DFT results

## corundum-type Ti2O3 (R-3c)
HSE06 hybrid DFT results
remark: in its own antiferromagnetic order
net magnetization: 0.00 μ_B/atom